1. orthorhombic Sr2Pt10H [Cmm2]: DFT-r2SCAN net magnetization 0.0 μ_B/atom